Calculated properties

Within PBEsol, a (110) slab of cubic CaLaAuZn (F-43m) (slab thickness = 5.2 Å) is found to have a work function of 2.9 eV. A (11-20) slab of rhombohedral Ru2CoNi (R-3m) (slab thickness = 6.5 Å) was studied in MACE-MPA-0 (machine-learned potential), where its surface formation energy equals 2.5 J m⁻². hexagonal TiPdIn (P-62m) was studied in SevenNet-l3i5 (machine-learned potential), where its bulk elastic modulus equals 122 GPa. Ag incorporated on the Pt sublattice (AgPt) in monoclinic PtPd3P (C2/m) (sublattice concentration 1/6) was studied in PBEsol, where its substitution energy equals 0.5 eV. Within LDA, orthorhombic AgAsS (Pnma) (remark: doubtful: it includes the strain energy of another functional's geometry) is found to have a formation energy of -0.1 eV per atom. Within r2SCAN+rVV10, the (11-20) surface of Hf4SbAs2P (P-6m2) (9.4 Å film) is found to have a work function of 4.1 eV. Within optB88-vdW, Br incorporated on the Se sublattice (BrSe) (site 3 of 4) in triclinic W2RuSe4 (P-1) (sublattice concentration 1/16) (remark: doubtful: it includes the strain energy of another functional's geometry) is found to have a substitution energy of 0.3 eV. The (101) surface of Rb2PoCl6 (I4/m) (17.9 Å film) was studied in HSEsol, where its ionization energy equals 7.4 eV. Within HSE12s, a (101) slab of tetragonal Au2In (I4/mcm) (slab thickness = 11.4 Å) is found to have a D(E) averaged from about 0.2 eV below to about 0.2 eV above EF of 0.342 states/eV per atom. In incorporated on the Zn sublattice (InZn) (3-fold site) in monoclinic CdZnSiO4 (Cm) (sublattice concentration 1/4) was studied in r²SCAN, where its unit-cell parameter a equals 10.57 Å, its cell parameter along the b axis equals 5.672 Å, its lattice parameter c equals 6.743 Å, its avg. dopant–NN distance (3 neighbors) equals 2.061 Å and its change in average atomic volume equals 6.676 %. A neutral Cu monovacancy (VCu) (next to 7 Al and 5 Cu) in monoclinic AgCu2Al5 (Cm) (supercell of 24 atoms) was studied in r²SCAN, where its mean radial displacement of the defect's first coordination shell (positive outward) equals -0.023 Å and its largest displacement magnitude among host-lattice atoms equals 0.098 Å. Within SOGGA, Tl incorporated on the Zn sublattice (TlZn) in rhombohedral InGaZnO4 (R3m) (sublattice concentration 1/4) is found to have a substitution energy of 2.5 eV. monoclinic Y6TaNbO14 (C2) was studied in r²SCAN, where its ρ_calc equals 5.847 g/cc, its mean nearest-neighbor separation equals 2.093 Å, its unit-cell parameter a equals 10.49 Å, its cell parameter along the b axis equals 7.509 Å, its lattice parameter c equals 7.434 Å and its β (conventional cell) equals 90.02 deg. Within PET-OMat-S (machine-learned potential), a (11-20) slab of hexagonal Mn3N (P-6m2) (slab thickness = 5.1 Å) is found to have a surface formation energy of 2.8 J m⁻². Within PBEsol, a (100) slab of tetragonal InGaAl2P4 (I-42m) (slab thickness = 8.4 Å) is found to have a surface formation energy of 1.2 J m⁻². Within PBEsol, a (010) slab of orthorhombic Ru2Co2NiAl5 (Amm2) (slab thickness = 8.1 Å) is found to have a computed band gap of 0.0 eV.